DFT-r2SCAN gives tetragonal CaIrSn (P4/nmm) ((001) in-plane biaxial strain of -1.5%) a volume of 22.7 Å³/atom.

DFT-HSE06 gives tetragonal FePb2 (P42/mnm) (remark: not the ground state) a computed band gap of 0.00 eV.

DFT-r2SCAN gives trigonal ordered AlAs0.75Sb0.25 (P3m1) an electron effective mass of 0.17 m_e.

DFT-PBEsol predicts that trigonal Ba2H3Br (P-3m1) (remark: without LO-TO splitting) has a highest zone-center phonon of 900 cm-1.

PET-OMat-S (machine-learned potential) predicts that tetragonal TaPt (P4/nmm) (under biaxial strain of +3% in the (100) plane, other dimensions fixed) (remark: without LO-TO splitting) has a highest zone-center phonon of 169 cm-1.

PBEsol+DMFT predicts that cubic MnRh2Ga (Fm-3m) ([001] axis strained uniaxially by -1.5%) has a largest lasting moment of a d shell in the paramagnet of 3.879 μB and a largest instantaneous moment of a d shell of 3.999 μB.

DFT-PBEsol predicts that KBiSe2 (R3m) (at 6 GPa) has a static dielectric constant of 23.1.

BEEF-vdW gives orthorhombic Cu2GeSe3 (Imm2) a density of states within about 0.2 eV of the Fermi level of 0.180 states/eV per atom.

DFT-PBEsol gives rhombohedral Au2SnSb (R-3m) ((11-20) in-plane biaxial strain of +0.75%) a volume of 22.7 Å³/atom.

DFT-PBEsol predicts that Hf2CN (Pmma) has a computed band gap of 0.00 eV.

DFT-r2SCAN gives tetragonal LiYS2 (I41/amd) ((001) in-plane biaxial strain of -0.8%) a strain normal to the (001) plane of 0.668 %.

DFT-r2SCAN gives tetragonal GaAl2BN4 (I-42m) ((001) in-plane biaxial strain of -2%) a volume of 9.2 Å³/atom.